Calculated properties

Task: estimate the r2SCAN meta-GGA result for the (001) α-silver vanadium trioxide surface (5.3 Å thick).
Answer: mean distance to the nearest neighbour 1.792 Å, distance between the film's outermost nuclei 5.054 Å and shortest distance between two atoms 1.653 Å

Q: What does DFT (PBEsol) give for the (001) dysprosium orthoaluminate perovskite surface (10.3 Å thick) (remark: doubtful)?
A: The mean distance to the nearest neighbour is 1.948 Å, the distance between the film's outermost nuclei is 9.547 Å and the shortest distance between two atoms is 1.826 Å.

Q: What does r2SCAN meta-GGA give for the (001) InMg2Ba6 surface in Fmmm, no. 69 (9.1 Å thick)?
A: The mean distance to the nearest neighbour is 3.627 Å, the distance between the film's outermost nuclei is 6.113 Å and the shortest distance between two atoms is 3.596 Å.

Task: estimate the r2SCAN meta-GGA result for the (11-20) In5AgNi2Pd2 surface in P3m1, no. 156 (4.4 Å thick).
Answer: mean distance to the nearest neighbour 2.653 Å, distance between the film's outermost nuclei 2.862 Å and shortest distance between two atoms 2.621 Å

Q: What does r2SCAN meta-GGA give for the (110) CaBa5 surface in P4/mmm, no. 123 (10.3 Å thick)?
A: The mean distance to the nearest neighbour is 4.171 Å, the distance between the film's outermost nuclei is 7.129 Å and the shortest distance between two atoms is 3.987 Å.

Q: What does DFT (PBEsol) give for the (110) NiY3 surface in Pnma, no. 62 (8.3 Å thick)?
A: The mean distance to the nearest neighbour is 2.625 Å, the distance between the film's outermost nuclei is 6.651 Å and the shortest distance between two atoms is 2.523 Å.

Task: estimate the r2SCAN meta-GGA result for the (010) Ga2InP2Sb surface in Imm2, no. 44 (6.2 Å thick).
Answer: mean distance to the nearest neighbour 2.463 Å, distance between the film's outermost nuclei 4.981 Å and shortest distance between two atoms 2.352 Å

Task: estimate the DFT (PBEsol) result for the (010) La6C2N surface in C2/m, no. 12 (5.5 Å thick).
Answer: mean distance to the nearest neighbour 2.367 Å, distance between the film's outermost nuclei 3.797 Å and shortest distance between two atoms 2.282 Å